Formula & Case & Theory & Remark & Center-to-ligand d$_{min}$(P–F) [angstrom] & Longest P–F distance from the central atom to a ligand [angstrom] & Minimum F-P-F angle [degrees] & Maximum bond angle θ(F-P-F) [degrees] \\
\hline
gaseous PF5⁻ & doublet, anion of: phosphorus pentafluoride & ωB97X-D3(BJ) & - & 1.608 & 1.668 & 90 & 178 \\
gaseous PF3⁻ & doublet, anion of: phosphorus trifluoride & ωB97X-D3(BJ) & the ion is at best metastable & 1.639 & 1.783 & 86 & 173 \\